Calculated properties

With r²SCAN with semicore states, we obtain for a Zn atom (bonded to 4 O at 1.96 to 2.00 Å) in low-density a-InGaZnO₄ (ρ = 5.53 g/cm³) (quenched sample no. 4, free of defects) (remark: such values missed their lab check; a learned potential made the glass) a C_Q(⁶⁷Zn) of 21.1 MHz.